Simulation summary

transition-state theory on HSE06-D3(BJ)//r2SCAN+rVV10 (no better than guessing on published processes) run on Si(100)-(2×1) with H-Si-Si-H dimers versus OH-terminated amorphous SiO2 (4.1 groups/nm²), initial uptake of bis(cyclopentadienyl)dimethylhafnium with no inhibitor, precursor partial pressure 10 Pa (remark: r2SCAN+rVV10 missed its lab check on sticking probabilities; first steps on ideal surfaces, not a film's selectivity; one patch of a glass that a learned potential made; the slab has a lower form; this approach missed its lab check on selectivity) finished: base-10 logarithm of the ratio of uptake rates on H-passivated Si versus SiO2 at 150 °C = -9.8, base-10 logarithm of the ratio of uptake rates on H-passivated Si versus SiO2 at 250 °C = -9.1, base-10 logarithm of the ratio of uptake rates on H-passivated Si versus SiO2 at 350 °C = -8.6